pristine Ru(0001), reaction [C5H6O2]H* + Hf(NMe2)4 → [C5H6O2]Hf(NMe2)3* + HNMe2 (Hf(NMe2)4 = tetrakis(dimethylamido)hafnium) at a full inhibitor layer of acetylacetone (enol) (bound by Hacac → C5H7O2* + ½ H2; 2.5 per nm²), less one molecule per cell,, A = 1.57 nm² per cell
functional: r2SCAN+rVV10
remark: an unconfirmed saddle
reacting H-N distance at the transition state: 2.04 Å
reacting Hf-O distance at the transition state: 3.71 Å
reacting O-H distance at the transition state: 1.00 Å
reacting Hf-N distance at the transition state: 2.11 Å